rhombohedral Ca6FeRh3O12 (R32, no. 155)
functional: r²SCAN+U
B0: 136 GPa

rhombohedral SiAsTe3 (R-3, no. 148)
functional: r²SCAN+rVV10
B0: 28 GPa